First-principles data

Within DFT-r2SCAN, tetragonal intermetallic RhIrGaAl (space group P4mm, #99) is found to have an average QTAIM charge of Rh of -1.31 e, an average QTAIM charge of Ir of -1.67 e, an average QTAIM charge of Ga of 0.77 e and an average QTAIM charge of Al of 2.20 e.
Within DFT-r2SCAN, LaRh2In4 (space group Pnma) is found to have an average QTAIM charge of La of 1.43 e, an average QTAIM charge of Rh of -1.09 e and an average QTAIM charge of In of 0.19 e.
orthorhombic intermetallic TiCoPtCu (space group Pmmm, #47) was studied in DFT-r2SCAN, where its average QTAIM charge of Ti equals 1.51 e, its average QTAIM charge of Co equals -0.21 e, its average QTAIM charge of Pt equals -1.23 e and its average QTAIM charge of Cu equals -0.07 e.
Within r2SCAN+rVV10, monoclinic CaPbSn2S4 (calcium lead tin sulfide) (space group P2/m, #10) is found to have an average QTAIM charge of Ca of 1.51 e, an average QTAIM charge of Pb of 1.00 e, an average QTAIM charge of Sn of 1.09 e and an average QTAIM charge of S of -1.17 e.
tetragonal intermetallic Fe5Co3 (space group P4/mmm, #123) was studied in DFT-r2SCAN, where its average QTAIM charge of Fe equals 0.16 e and its average QTAIM charge of Co equals -0.26 e.
Within DFT-r2SCAN, cubic Cs2TlYF6 (cesium thallium yttrium fluoride) (space group Fm-3m, #225) is found to have an average QTAIM charge of Cs of 0.92 e, an average QTAIM charge of Tl of 0.88 e, an average QTAIM charge of Y of 2.35 e and an average QTAIM charge of F of -0.85 e.
Within DFT-r2SCAN, tetragonal intermetallic RhCu3Al4 (space group P4/mmm, #123) is found to have an average QTAIM charge of Rh of -2.42 e, an average QTAIM charge of Cu of -1.44 e and an average QTAIM charge of Al of 1.68 e.
Within DFT-r2SCAN, tetragonal intermetallic Ti5Re4Rh (space group P4/mmm, #123) is found to have an average QTAIM charge of Ti of 1.37 e, an average QTAIM charge of Re of -1.38 e and an average QTAIM charge of Rh of -1.34 e.